Simulation summary

rev-vdW-DF2 run on Ta₅VPd₄ [Cmmm] (remark: doubtful: it includes the strain energy of another functional's geometry) finished: energy of mixing from Ta3Pd2 and V3Pd2 in the I4/mmm structure = 2.777 meV/atom